First-principles data

compound  symmetry  functional  result
AgMnCl3  R3c  DFT-r2SCAN  density 4.05 g/cm3; energy above the lowest-energy combination of other phases 15 meV atom⁻¹; cohesive energy of the solid 3.21 eV per atom
Ba7Al4Ge9  Fmm2  DFT-r2SCAN  density 4.91 g/cm3; energy above the lowest-energy combination of other phases 2 meV atom⁻¹; cohesive energy of the solid 3.80 eV per atom; electronic density of states at the Fermi level N(EF) 0.37 per eV per atom
CoNiGe2  P2_1/m, #11  DFT-r2SCAN  E_f -0.17 eV per atom
PbCl4  P21/m  DFT-PBE  E_f -0.73 eV per atom
KAl(CO3)2  C2/c, #15  r2SCAN+rVV10  E_f -2.12 eV per atom
ScNi2H6  P6/mmm  r2SCAN, harmonic  lowest optical phonon frequency ω_opt(Γ) in r2SCAN (< 0 if imaginary) -54 cm⁻¹; highest Γ-point phonon frequency without LO-TO splitting (r2SCAN) 1534 cm⁻¹; lowest cell-doubling phonon frequency (r2SCAN, negative if imaginary) -181 cm⁻¹; frequency of the most unstable phonon mode from r2SCAN (negative, or 0 if all modes are stable) -181 cm⁻¹; max. phonon freq. (r2SCAN) 1557 cm⁻¹
KMoO2(AsO4)  P-1, #2  r2SCAN+rVV10  magnetization M 0.00 μB per atom
CsTiBr4  Cmcm, #63  r2SCAN+rVV10  mean atomic volume 34.2 Å³/atom
mixed-valence perovskite CsAuCl3  -  DFT-PBE  E_f -1.11 eV per atom
Mn3CrO8  P1, #1  r2SCAN+U  maximum atomic magnetic moment μ_max 2.68 Bohr magnetons; saturation magnetization 0.00 T; ferromagnetic stabilization energy relative to the lowest competing magnetic order -14 meV per magnetic atom
Rb2TlLuF6  P2_1, #4  DFT-HSE06  E_f -3.17 eV per atom
beta-Tl3VO4  -  DFT-PBE  magnetization M 0.00 μB per atom